Simulation summary

TiN (space group Fm-3m), A step (close-packed, with a square microfacet) on the Ti-ended (111) surface, unreconstructed, one layer high, from the vicinal (223) surface with terraces 12.0 Å wide, lowest-energy edge termination in PBEsol at midway chemical potentials, whose least coordinated atom is N with 3 neighbours, with 1.3 more N atoms per period than the crystal and its terraces would have by r2SCAN+rVV10 on rescaled PBEsol geometries (remark: run without spin, though a magnetic state lies lower; such dipoles came out smaller than the few measured ones) => step dipole moment per repeat unit (positive when it reduces the work function) 0.401 D